Calculated properties

With r²SCAN, we obtain for MnRuScSi2 [I-4m2, tetragonal] an imaginary part of the dielectric constant due to interband transitions at 3 eV of 14 and an imaginary part of the dielectric constant due to interband transitions at 5 eV of 8.8. Calculations on Li3Sn2 [P21/m] with r²SCAN yield an imaginary part of the dielectric constant due to interband transitions at 3 eV of 12 and an imaginary part of the dielectric constant due to interband transitions at 5 eV of 5.3. With r²SCAN, we obtain for In4Sn [C2/m, monoclinic] an imaginary part of the dielectric constant due to interband transitions at 0.5 eV of 176, an imaginary part of the dielectric constant due to interband transitions at 0.75 eV of 79, an imaginary part of the dielectric constant due to interband transitions at 1 eV of 54, an imaginary part of the dielectric constant due to interband transitions at 1.25 eV of 35, an imaginary part of the dielectric constant due to interband transitions at 1.5 eV of 36 and an imaginary part of the dielectric constant due to interband transitions at 2 eV of 17. Calculations on Hf3N8Sc4Zr [R-3m, rhombohedral] with r²SCAN yield an imaginary part of the dielectric constant due to interband transitions at 0.5 eV of 1.8, an imaginary part of the dielectric constant due to interband transitions at 0.75 eV of 1.6, an imaginary part of the dielectric constant due to interband transitions at 1 eV of 1.5, an imaginary part of the dielectric constant due to interband transitions at 1.25 eV of 0.97, an imaginary part of the dielectric constant due to interband transitions at 1.5 eV of 0.64 and an imaginary part of the dielectric constant due to interband transitions at 2 eV of 0.29.